Calculated properties

At the OFR2 level, MgBi2 in C2/m shows a density of states within about 0.2 eV of the Fermi level of 0.409 states/eV per atom. According to HSE06, the (101̄0) surface of Sr-Zn compound SrZn₂ in P6₃/mmc (10.0-Å-thick slab) has a density of states within about 0.2 eV of the Fermi level of 0.545 states/eV per atom.